Calculated properties

Q: What does DD-RSH-CAM give for the point defect Ta_{i} in Al7BN8 [Cm] (ordered alloy) (remark: the guest may have taken a host atom's site)?
A: The distance between Ta and its nearest neighbor N in the +3 charge state is 1.96 Å and the distance between Ta and its nearest neighbor N in the +2 charge state is 2.05 Å.

Q: What does hybrid DFT (HSE06) give for Sc on Si's site in Si2N2O [Cmc21] (charge 0, spin 1/2, about C1 symmetry, nucleus: Si with 1 O at 1.62 Å and 3 N at 1.71 to 1.75 Å, 1.75 Å from the atom with the most spin) (remark: the isotropic part lacks core polarization)?
A: The isotropic ²⁹Si hyperfine parameter A_iso is 27.0 MHz and the A_dip(²⁹Si) (A∥ = A_iso + 2A_dip) is 0.18 MHz.

Q: What does LAK on r2SCAN geometries give for an O atom (bonded to 4 Ga at 1.85 to 2.13 Å) (the higher in coupling of 2 such) in amorphous Ga-Zn mixed oxide with a molar Ga-to-Zn ratio of 5:1 (defect-free, melt-quenched sample 8) (remark: such values missed their lab check; a learned potential made the glass)?
A: The oxygen-17 quadrupolar coupling C_Q is 2.17 MHz.

Q: What does RPBE//r2SCAN+rVV10 give for the etch reaction CoCl2(s) + Hdmae(g) → CoCl(dmae)(g) + HCl(g) (dmae = 2-dimethylaminoethoxide) of CoCl2 bulk phase [R-3m] (remark: only r2SCAN+rVV10 has a lab check's verdict; its electronic state is in doubt)?
A: The ΔE_rxn per atom removed (overall reaction) is 0.94 eV.

Task: estimate the DD-PBE0 on HSE06 geometries result for P_{Si}–Ti_{Si} in beta-Si3N4 (charge -2, spin 1/2, about C1 symmetry, nucleus: Ti with 4 N at 1.93 to 1.99 Å, part of the defect and with the most spin).
Answer: integrated spin magnetization in the atom's Voronoi volume 0.843 electrons

Task: estimate the optB88-vdW//rev-vdW-DF2 result for the reaction CH3NC(CH3)O* + O* → CH3C(O)NCH2* + OH* on Co(0001) (remark: not checked against measurements).
Answer: energy change of the surface reaction, each species adsorbed on its own 0.38 eV

Task: estimate the RPBE result for Si on W's site paired with one W vacancy in WSi2 [I4/mmm] (remark: the same calculation in r2SCAN missed its lab check on diffusion in compounds; may not be converged with the cell's size).
Answer: effective defect formation energy in the stoichiometric compound at 300 °C 4.98 eV

Q: What does r2SCAN+rVV10 on rescaled r2SCAN geometries give for one B atom captured by the C monovacancy in Ta2C [P-3m1] (B coordinated by 6 Ta) (remark: not checked against measurements)?
A: The ZPE-uncorrected E_bind(B_i–vacancy) with attraction taken as positive is 3.31 eV and the vacancy trap binding energy for the boron interstitial (attraction positive, r2SCAN ZPVE included) is 3.31 eV.

Q: What does RPBE//rev-vdW-DF2 give for the reaction MoOF4* → MoF4* + O* on Mo(110) precovered with 23.2 B per nm² (1.12 nm² cell) (remark: DFT didn't follow the whole path)?
A: The apparent activation energy relative to the gas-phase reactant is 0.85 eV and the coverage-induced shift of the transition-state energy from its clean-surface value, both relative to the gas phase is 2.76 eV.

Task: estimate the dielectric-dependent range-separated hybrid r2SCAN result for the intralayer Se interstitial in freestanding monolayer 2H-WSe2 under 4% biaxial tensile strain (remark: depends on the cell's size; the same atoms are lower as another defect; a charge is only barely stable; such values missed their lab check).
Answer: transition level ε(-/0) measured from the VBM 1.83 eV, transition level ε(-/0) measured down from the CBM 0.12 eV and defect level ε(0/-1) with respect to the vacuum level -4.02 eV

Task: estimate the optB88-vdW//rev-vdW-DF2 result for the elementary step Ni(C2H5)Cl* + * → NiCl* + C2H5* on Al-terminated Ni2Al3(10-11) (remark: the same calculation in rev-vdW-DF2 missed its lab check).
Answer: E_TS − E_IS, with the adsorbed reactant as initial state 0.52 eV

Q: What does HSE06 on r2SCAN geometries give for a Ga atom (bonded to 5 O; 2.48 Å from the defect) at interstitial H (charge -1; as a hydroxyl; nearest metals Ga at 2.5 Å, Ga at 2.6 Å, Ga at 2.9 Å, Ga at 3.2 Å and Ga at 3.2 Å) in amorphous Ga2O3 (remark: such values missed their lab check; a learned potential made the glass; it may ionize in a larger cell; metals trap two of the electrons)?
A: The ⁷¹Ga C_Q is -24.3 MHz.

Task: estimate the BEEF-vdW on rev-vdW-DF2 geometries result for an ordered monolayer of the sulfonic acid C4H10O3S (R-SO3H → RSO3* + H*, R = butyl, H* on a surface anion) on bare tetragonal SrTiO3(001), TiO2-ended (Γ = 4.95 molecules nm⁻², 3/cell) (remark: this kind of calculation missed its lab check; such changes were mostly too negative).
Answer: work function change upon coating (vacuum level shift, no band bending) -0.08 eV

Q: What does RPBE//rev-vdW-DF2 give for the reaction chd* → cyclo[CH2CHCHCHCHCH]* + H* on Rh(111) precovered with 1.9 (Cp) per nm² (1.57 nm² cell, chd: 1,3-cyclohexadiene)?
A: The E_TS − E_IS, with the adsorbed reactant as initial state is 0.44 eV.

Q: What does hybrid DFT (HSE06) give for C on O's site next to Y on Hf's site in monoclinic HfO2 [P21/c] (charge 0, spin 1/2, on the O site with 3 Hf at a mean 2.08 Å, about C1 symmetry)?
A: The sum of C atomic spin populations is 0.72 electrons, the sum of Hf atomic spin populations is 0.07 electrons, the sum of O atomic spin populations is 0.21 electrons and the sum of Y atomic spin populations is 0.00 electrons.

Q: What does r2SCAN+rVV10 on rescaled rev-vdW-DF2 geometries give for Zr_Ti in Al3Ti(110) (Al-terminated, site depth 1.3 Å) (remark: the same calculation in rev-vdW-DF2 missed its lab check on pure metals)?
A: The energy to replace one titanium atom with zirconium using the elemental solids as reservoirs is -0.11 eV and the E_seg (vs. equivalent site 4.0 Å deep, negative when this site is preferred) is -0.04 eV.